First-principles data

When As$_2$Co$_4$Hf [P4$_2$/mnm] is calculated with r2SCAN (remark: doubtful), the C44 is 83.32 GPa, the Voigt-Reuss-Hill Poisson ratio ν$_{VRH}$ is 0.305, the longitudinal wave velocity of the polycrystalline aggregate is 5.302 km s⁻¹, the polycrystalline shear wave velocity is 2.809 km s⁻¹ and the Debye temperature from elastic constants is 395.1 K.

We ran PET-OMat-S (machine-learned potential) on Co$_3$Ni$_2$Si$_5$ [P4/mmm] and found that its C44 is 58.36 GPa and its Voigt-Reuss-Hill Poisson ratio ν$_{VRH}$ is 0.426.

When CdCo2F6 [P-31m] is calculated with PBEsol, the C44 is 38.96 GPa, the maximum site-projected spin moment is 2.619 μB, the Voigt-Reuss-Hill Poisson ratio ν$_{VRH}$ is 0.398, the longitudinal wave velocity of the polycrystalline aggregate is 4.810 km s⁻¹, the polycrystalline shear wave velocity is 1.982 km s⁻¹ and the Debye temperature from elastic constants is 287.1 K.

When Mn$_5$MoV$_4$ [P4/mmm] is calculated with PET-OMat-S (machine-learned potential), the C44 is 91.80 GPa, the Voigt-Reuss-Hill Poisson ratio ν$_{VRH}$ is 0.292, the longitudinal wave velocity of the polycrystalline aggregate is 6.799 km s⁻¹, the polycrystalline shear wave velocity is 3.686 km s⁻¹ and the Debye temperature from elastic constants is 532.7 K.

When CCo$_2$FeSc [P4/mmm] is calculated with MACE-MPA-0 (machine-learned potential), the C44 is 71.01 GPa, the Voigt-Reuss-Hill Poisson ratio ν$_{VRH}$ is 0.299, the longitudinal wave velocity of the polycrystalline aggregate is 6.104 km s⁻¹, the polycrystalline shear wave velocity is 3.268 km s⁻¹ and the Debye temperature from elastic constants is 487.9 K.

We ran MACE-MPA-0 (machine-learned potential) on C$_4$Nb$_4$Ti [I4/m] and found that its C44 is 120.3 GPa, its Voigt-Reuss-Hill Poisson ratio ν$_{VRH}$ is 0.263, its longitudinal wave velocity of the polycrystalline aggregate is 7.860 km s⁻¹, its polycrystalline shear wave velocity is 4.460 km s⁻¹ and its Debye temperature from elastic constants is 640.1 K.

When Hg$_2$MgTe$_4$Zn [R3m] is calculated with PBEsol, the C44 is 12.61 GPa, the Voigt-Reuss-Hill Poisson ratio ν$_{VRH}$ is 0.344, the longitudinal wave velocity of the polycrystalline aggregate is 3.088 km s⁻¹, the polycrystalline shear wave velocity is 1.506 km s⁻¹ and the Debye temperature from elastic constants is 157.7 K.

When In3Ga2Te5 [C2/m] is calculated with MACE-MPA-0 (machine-learned potential), the C44 is 21.43 GPa, the Voigt-Reuss-Hill Poisson ratio ν$_{VRH}$ is 0.299, the longitudinal wave velocity of the polycrystalline aggregate is 3.134 km s⁻¹, the polycrystalline shear wave velocity is 1.678 km s⁻¹ and the Debye temperature from elastic constants is 181.7 K.

We ran PET-OMat-S (machine-learned potential) on Ba$_2$CuPPd$_6$ [R$\bar{3}$m] and found that its C44 is 19.04 GPa, its Voigt-Reuss-Hill Poisson ratio ν$_{VRH}$ is 0.389, its longitudinal wave velocity of the polycrystalline aggregate is 3.683 km s⁻¹, its polycrystalline shear wave velocity is 1.568 km s⁻¹ and its Debye temperature from elastic constants is 190.5 K.

When Fe$_7$Si [I4/mmm] is calculated with PET-OMat-S (machine-learned potential), the C44 is 125.1 GPa, the Voigt-Reuss-Hill Poisson ratio ν$_{VRH}$ is 0.274, the longitudinal wave velocity of the polycrystalline aggregate is 5.864 km s⁻¹, the polycrystalline shear wave velocity is 3.271 km s⁻¹ and the Debye temperature from elastic constants is 484.3 K.

When CoLaPb$_2$Si [Fmm2] is calculated with MACE-MPA-0 (machine-learned potential), the C44 is 21.45 GPa, the Voigt-Reuss-Hill Poisson ratio ν$_{VRH}$ is 0.362, the longitudinal wave velocity of the polycrystalline aggregate is 3.379 km s⁻¹, the polycrystalline shear wave velocity is 1.573 km s⁻¹ and the Debye temperature from elastic constants is 183.4 K.

We ran CHGNet 0.3.0 (machine-learned potential) on InO$_4$W [I4$_1$/a] and found that its C44 is 43.07 GPa, its max. Γ phonon freq. (computed cell) is 612.7 1/cm and its Voigt-Reuss-Hill Poisson ratio ν$_{VRH}$ is 0.360.